Calculated properties

| crystal | case | theory | remark | result |
|---|---|---|---|---|
| dissociative attachment of a free electron to IrOBr (gas phase, products IrO⁻ and Br) | - | CCSD(T)//ωB97X-D3(BJ) | not checked against measurements; some of this molecule's thresholds have a large triples correction; spin-contaminated | thermodynamic threshold (T = 0 K) 1.51 eV |
| clean strained Si(001)-(2×1), ε∥ = −1.5% | reaction PH3(g) → PH2* + H* (dissociative adsorption) at the two atoms of one dimer (bare Si and bare Si), lateral cell area of 2.29 nm² | r2SCAN+rVV10 | this method missed its lab check on barriers | surface reaction barrier from the adsorbed reactant, E_act 0.74 eV; ΔETS with reactants at infinite separation as reference -0.56 eV; Ea,rev 1.80 eV |